Computed values

We ran ωB97M-V//ωB97X-D3(BJ) on gaseous Nb(SH)4 (name: tetrakis(sulfanyl)niobium) (remark: not checked against measurements; a ground state's spin is unsure) and found that its adiabatic electron affinity Eea is 1.97 eV and its vertical detachment energy (VDE) of the anion is 2.45 eV. We ran optB88-vdW//rev-vdW-DF2 on the reaction Ti(CH3)Cp2* → TiCp2* + CH3* on Al-terminated Al3Ti(110) (remark: this method puts whole depositions too far uphill; a bond is so stretched that an adsorbate may be little more than its pieces) and found that its reaction energy at infinite separation of the adsorbed species is 0.24 eV. We ran r2SCAN+rVV10 on antipolar orthorhombic (Pbca) ZrO2 with Be on 9.38% of the cation sites and compensating vacancies on 4.69% of the O sites (stress-free, one quasi-random Zr29Be3O61 cell) and found that its volume/cation is 33.59 Å³. We ran r2SCAN+rVV10 on a C atom (in C5H13O2Si; bonded to 3 H and O; 3.2 Å above the adsorbate-free surface's top heavy atom) of the adsorbed product of the step N-H* + Si(nPr)(OMe)3 → N-Si(nPr)(OMe)2* + MeOH on Si3N4(0001) (β phase, NH2: 6.0 nm⁻², NH: 6.0 nm⁻²) (θ = 0.67 nm⁻²) (remark: the product may have lower forms) and found that its bonded C–H distance is 1.09 Å and its bonded C–O distance is 1.42 Å. When the reaction SiH4* → SiH3* + H* on Mo(110) precovered with 1.7 (CH3)3CN per nm² (1.75 nm² cell) is calculated with harmonic transition-state theory on rev-vdW-DF2 (remark: this method missed its lab check on clean surfaces' barriers; no saddle was found on the path), the log10 of the probability of reaction per impinging gas molecule at 300 °C, provided the layer does not block it is 0.0. We ran r2SCAN + Boltzmann transport with a constant mean free path on LaRu4B4 (space group P42/n) (r2SCAN structure) (remark: this method missed its lab check) and found that its apparent carrier density 1/(e·abs(⟨RH⟩)) at 295 K is 1.30 ×10²² cm⁻³ and its Hall mobility per nm of mean free path at 295 K is 2.64 cm² V⁻¹ s⁻¹. When interstitial F in α-SnO (space group P4/nmm) (with the pure elements as reservoirs) is calculated with rev-vdW-DF2 with HSE06 band edges (remark: an unsure finite-size correction; a lower state may be missing; not checked against measurements), the formation energy ΔEf with the Fermi level at the center of the bandgap is -2.33 eV and the most stable charge state with the Fermi level at midgap is -1 e. We ran harmonic transition-state theory on RPBE//rev-vdW-DF2 on the reaction SiH(CH3)3* → Si(CH3)3* + H* on Co(0001) (remark: the path may rise further; it probably has a faster way to split; only an estimate, as no saddle converged) and found that its lg(k_rev/s⁻¹) at 300 °C, site-normalised, unit coverages is 2.7 and its log10 of the probability of reaction per surface impingement from the gas at 300 °C is -11.6. When an O atom (bonded to 2 In and 1 Zn; 1.51 Å from the defect) at interstitial H (charge +1; as a hydroxyl; nearest metals Ga at 2.3 Å, Ga at 2.3 Å, Zn at 2.5 Å, In at 2.9 Å and In at 3.0 Å) in InGaZnO4 (amorphous, low density, 5.53 g/cm³) is calculated with r2SCAN (remark: such values missed their lab check; a learned potential made the glass; includes a lasting rearrangement of the glass), the ¹⁷O quadrupole coupling C_Q (eQV_zz/h) is 3.09 MHz and the ηQ is 0.53. We ran LAK on r2SCAN geometries on a Zn atom (neighbours O at 1.92, 1.97, 2.04 and 2.05 Å; nearest metal Zn at 2.87 Å; 4.65 Å from the defect) at an O vacancy (charge +1; the missing O was bonded to 2 Ga and 2 Zn; nearest metals Zn at 1.7 Å, Ga at 1.8 Å, Ga at 2.2 Å, Zn at 2.9 Å and Ga at 3.6 Å) in amorphous Ga-Zn-O with Ga:Zn = 1:2 (remark: a learned potential made the glass; this form is never the stable one in HSE06) and found that its s-projected atomic spin population (PAW sphere) is 0.003 electrons, its spin-up minus spin-down p occupancy of the atom's PAW sphere is 0.003 electrons and its d contribution to the atomic spin moment inside the PAW sphere is 0.001 electrons. When W2CoB2 (space group Immm, no. 71) (lattice parameters a < b < c) is calculated with r2SCAN + Boltzmann transport with electron-phonon scattering (remark: this method missed its lab check on Hall coefficients for a constant mean free path), the ordinary low-field Hall coefficient RH for B ∥ a at 295 K (negative for electrons) is 0.400 ×10⁻¹⁰ m³/C, the ordinary Hall coefficient for B ∥ b and ωcτ ≪ 1 at 295 K (RH < 0 for electrons) is -2.20 ×10⁻¹⁰ m³/C, the low-field ordinary Hall coefficient RH at 295 K for B ∥ c is 1.07 ×10⁻¹⁰ m³/C, the direction-averaged ordinary low-field Hall coefficient RH at 295 K (negative for electrons) is -0.242 ×10⁻¹⁰ m³/C and the Hall mobility μH limited by electron-phonon scattering (T = 295 K, from orientationally averaged quantities) is 1.4 cm² V⁻¹ s⁻¹. We ran HSE06-D3(BJ)//r2SCAN+rVV10 on the reaction Zr* + F* + Sn(acac)2(g) → Zr(acac)* + SnF(acac)(g) at a top Zr atom (originally bonded to 6 F) on beta-ZrF4 (-111) (surface area of 1.80 nm² per cell) (remark: not checked against measurements) and found that its energy of reaction for ligand uptake is -0.65 eV. We ran PBEsol on the band of the bend of OH bonded to Si (mixed with the motion of the slab's own bonds; Si-O stretch of OH bonded to Si; 2 modes per cell) at the reacting site before the step O-H* + SiH2I2 → O-SiH2I* + HI on alpha-cristobalite SiO2 (101) surface carrying 4.9 × 10¹⁴ single silanols/cm² (in-plane cell area of 1.6 nm²) (remark: such values missed their lab check in r2SCAN+rVV10) and found that its intensity-weighted band center in the harmonic approximation is 991 cm⁻¹. We ran HSE06 on r2SCAN geometries on an O atom (bonded to 1 In, 1 Ga and 1 Zn; 1.69 Å from the defect) at interstitial H (charge -1; as a hydroxyl; nearest metals Zn at 2.3 Å, Zn at 2.4 Å, Ga at 2.5 Å, In at 2.7 Å and In at 3.0 Å) in amorphous InGaZnO_x (In/Ga/Zn molar ratio 1/2/1) (remark: such values missed their lab check; a learned potential made the glass; metals trap two of the electrons, and in HSE06 such forms are almost never as stable as charge +1) and found that its ¹⁷O quadrupole coupling C_Q (eQV_zz/h) is 5.72 MHz. When thermal ALD of RhSi on Si-terminated MnP-type RhSi(011) (axes b < a < c) from Rh(acac)(CO)2, then SiCl4, then H2 (doses: 10 Pa for 2 s then 100 Pa for 10 s then 100 Pa for 10 s, with 5 s purges, acac: acetylacetonate) is calculated with a mean-field microkinetic model on r2SCAN+rVV10//rev-vdW-DF2 (worse than guessing on published processes) (remark: this model missed its lab check; growth from the precursor alone may be false; the precursor already loosens a ligand as it lands; the model has no sink for the precursor's carbon, so any that stays limits growth; no growth of RhSi, with solid SiO2 favoured; that may be false, as this functional puts deposition too far uphill), the net Rh GPC at 200 °C is 0.00 atoms/nm² and the net Si GPC at 200 °C is 0.00 atoms/nm². When the (201) surface of HfSi (space group Pnma) (outer planes as cut: Si/Si/HfSi/Hf at depths of 0.0/0.3/0.9/1.5 Å, axes: 6.9 × 3.8 × 5.2 Å) is calculated with r2SCAN+rVV10//rev-vdW-DF2 (remark: not checked against measurements), the vacuum work function is 4.7 eV. When an isolated pair of neutral Ni and Au atoms (lowest electronic state found, spin-unrestricted) is calculated with scalar-relativistic r2SCAN, the N↑ − N↓ at 0.8 Å separation is 1, the N↑ − N↓ at 0.9 Å separation is 1, the N↑ − N↓ at 1 Å separation is 1, the N↑ − N↓ at 1.1 Å separation is 1, the N↑ − N↓ at 1.2 Å separation is 1 and the N↑ − N↓ at 1.3 Å separation is 1. When a free-standing (110) film of 8 cation layers cut from polar orthorhombic (Pca21) HfO2 (polar axis c, with 3 HF taken up on each face per 36 Å² cell) is calculated with r2SCAN+rVV10 (remark: not checked against measurements), the average M–OH bond length for surface OH coordinated to 3 cations is 2.26 Å, the average net charge from Bader analysis of surface OH attached to 3 metal centers is -0.67 e, the avg. M–H2O bond length (surface H2O, bound to 1 cation) is 2.22 Å and the mean Bader charge qB of surface H2O ligands bound to 1 metal centre is 0.06 e. When Mo on Si's site in a stack of amorphous SiO2 between Mo(110) electrodes with 1.8 more O per nm² (in the a-SiO2 dielectric, 9.1 Å from the terminating plane of the electrode at interface 1, first shell of 4 O, density per area 8.9×10¹³ cm⁻²) is calculated with LAK (remark: one site in one model; includes a wider rearrangement of the stack; not checked against measurements), the formation energy at the electrode's Fermi level (against bcc Mo and Si) is 4.59 eV. When the gas-phase reaction GaHEt2 → GaHEt + Et is calculated with a collision-limit estimate on ωB97M-V//PBE0-D3(BJ) (remark: not checked against measurements), the maximum possible log10 k∞ at 200 °C, k∞ in s⁻¹ is -12.5, the maximum possible log10 k∞ at 300 °C, k∞ in s⁻¹ is -6.8 and the maximum possible log10 k∞ at 400 °C, k∞ in s⁻¹ is -2.9. When the reaction CH2C(O)CHC(CH2)O* → CH2C(O)CHC(CH)O* + H* on Ru(10-11) is calculated with harmonic transition-state theory on r2SCAN+rVV10//rev-vdW-DF2 (remark: the same calculation in rev-vdW-DF2 missed its lab check on barriers), the log10 of the forward rate constant in s⁻¹ at 200 °C is 5.7, the log10 of the forward rate constant in s⁻¹ at 300 °C is 7.0, the log10 of the forward rate constant in s⁻¹ at 400 °C is 8.0 and the lg(k_rev/s⁻¹) at 300 °C, site-normalised, unit coverages is 6.1. When the reaction Ge2H5* → GeH* + GeH4(g) (elimination from an adsorbed fragment; the group's GeH3 leaves with one of its own H atoms) at the two atoms of one dimer (Ge-Ge2H5 and Ge-H) on otherwise H-passivated Si(001)-2×1 surface (A = 2.36 nm² per surface cell) is calculated with ωB97M-V//r2SCAN+rVV10 with a CCSD(T) cluster correction (remark: not checked against measurements), the energy of reaction to the separated products is 1.68 eV, the energy change of reaction up to the adsorbed products is 1.39 eV and the desorption energy of the gaseous product is 0.29 eV. When gaseous RuH(CO)4 (name: tetracarbonylhydridoruthenium) is calculated with binary-encounter-Bethe (BEB) theory on Hartree-Fock orbitals with an ωB97M-V threshold (remark: not checked against measurements; Hartree-Fock's electronic state may differ from DFT's), the ionization rate constant Kiz for Maxwellian electrons at Te = 2 eV is 3.5e-16 m³/s, the ionization rate constant Kiz for Maxwellian electrons at Te = 3 eV is 2.3e-15 m³/s, the ionization rate constant Kiz for Maxwellian electrons at Te = 5 eV is 1.5e-14 m³/s and the ionization rate constant Kiz for Maxwellian electrons at Te = 10 eV is 8.3e-14 m³/s. When the reaction O-H* + Hf(NO3)4 → O-Hf(NO3)3* + HNO3 on a-TiO2 slab with 4.1 surface OH per nm² (10 Pa gas pressure, 1.46 nm² cell) is calculated with transition-state theory on rev-vdW-DF2//r2SCAN+rVV10 (remark: not checked against measurements; one patch of a glass that a learned potential made), the −kB d ln k_des/d(1/T) of the gaseous product at 250 °C is 0.68 eV and the log10 k in s⁻¹ for the product desorption step at 250 °C is 11.7. We ran r2SCAN-D4//ωB97X-D3(BJ) on the gas-phase dissociative electron attachment e⁻ + Al(iPr)Cl2 → Al(iPr)Cl⁻ + Cl (remark: not checked against measurements) and found that its Eth (thermochemical, 0 K) is 3.61 eV. We ran r2SCAN with HSE06 band edges on niobium incorporated on the hafnium sublattice (Nb_Hf) in hafnon (HfSiO4) (remark: this method missed its lab check on levels) and found that its zero-phonon line (ZPL) for hole capture at q = 0 is 3.97 eV, its Franck-Condon shift dFC for capture of a hole by a center of charge 0 is 0.88 eV, its average phonon energy ⟨ħω⟩ for hole trapping at a defect of charge 0 is 94 meV, its lower-bound Huang-Rhys factor for capture of a hole by the defect with charge 0 is 9.4, its classical barrier for nonradiative hole capture in charge state 0 is 2.70 eV and its spectral width of the emission at T = 300 K (h⁺ capture, initial q = 0) is 0.70 eV. When Cu(acac)2 adsorbed on Al-terminated θ-CuAl2(001) precovered with 1.6 CH3CH(CH2)CH3 per nm² (1.83 nm² cell, acac: acetylacetonate) is calculated with r2SCAN+rVV10//rev-vdW-DF2 (remark: the same calculation in rev-vdW-DF2 missed its lab check on clean surfaces; a bond is so stretched that an adsorbate may be little more than its pieces; the layer rearranges into a lower form than its reference; a pose with a barely broken bond is lower; an adsorbed state may be short-lived; it may split as it lands; it binds differently on the clean surface), the shift in adsorption energy vs. the clean surface (positive if weaker) is -0.13 eV. We ran HSE06 ΔSCF on an O atom (bonded to 2 Si at 1.63 to 1.67 Å with an angle of 138°; 3.7 Å from the defect's centre; 0.8 Å into the amorphous SiO2 from the interface) at a Si dangling bond (backed by three Si, a centre of the Pb family) (charge -1; 0.4 Å into the Si from the interface) in a stack of SiO2 on Si(111) (remark: atoms' shifts narrowly missed their lab check; one small model of the interface) and found that its O 1s CLS vs. mean BE inside defect-free a-SiO2 is -1.51 eV. When pristine monolayer hexagonal BN (h-BN), free-standing, with a single strontium atom on it is calculated with rev-vdW-DF2 on r2SCAN+rVV10 geometries (remark: the same calculation in r2SCAN+rVV10 missed its lab check), the Eb at the lowest-energy site, relative to the free atom (positive = bound) is 0.22 eV and the relative energy of the permeation transition state (reference: isolated atom) is 8.93 eV. We ran LAK ΔSCF on r2SCAN geometries on an In atom (with a share of the trapped electrons; neighbours O at 2.12, 2.35 and 2.44 Å; nearest metal Zn at 2.85 Å; 2.89 Å from the defect) at interstitial H (charge -1; as a hydroxyl; nearest metals Zn at 2.3 Å, Zn at 2.5 Å, Zn at 2.6 Å, In at 2.9 Å and Zn at 2.9 Å) in amorphous InGaZnO_x (In/Ga/Zn molar ratio 1/1/2) (remark: not checked against measurements; a learned potential made the glass; it may ionize in a larger cell; metals trap two of the electrons, and in HSE06 such forms are almost never as stable as charge +1; includes a lasting rearrangement of the glass; without the cell's charged background, about 0.2 eV higher per unit of positive charge) and found that its core-electron binding energy shift ΔCEBE of In 3d from the In mean in the defect-free film is -0.60 eV. When BaCuSb (space group P63/mmc) (r2SCAN structure) is calculated with r2SCAN (remark: without dispersion, so weakly bound layers or chains may lie too far apart; its Fermi surface is small, so slight doping could change this greatly; it has a gap, or nearly one, in some functional, so may be no metal), the a-axis ρ₀λ figure of merit in the constant-mean-free-path approximation is 310 ×10⁻¹⁶ Ω m², the ρλ along the c axis at constant λ is 698 ×10⁻¹⁶ Ω m² and the ρ×λ figure of merit (constant mean free path, from the isotropic average of the conductivity tensor) is 380 ×10⁻¹⁶ Ω m². When a Ga atom (neighbours O at 1.78, 1.81 and 1.87 Å; nearest metal Ga at 2.80 Å; 1.93 Å from the defect) at an O vacancy (charge +1; the missing O was bonded to 3 Ga; nearest metals Ga at 1.7 Å, Ga at 1.9 Å, Ga at 2.3 Å, In at 3.5 Å and Ga at 3.7 Å) in amorphous In-Ga-O with In:Ga = 1:5 is calculated with LAK on r2SCAN geometries (remark: not checked against measurements; a learned potential made the glass; the isotropic part lacks core polarization; this form is never the stable one in HSE06), the isotropic component of the ⁶⁹Ga hyperfine coupling tensor is 551 MHz, the principal hyperfine parameter Aii(⁶⁹Ga), smallest by absolute value is 497 MHz, the ⁶⁹Ga HFC tensor principal value of intermediate magnitude is 504 MHz and the ⁶⁹Ga hyperfine principal value (largest in magnitude) is 653 MHz.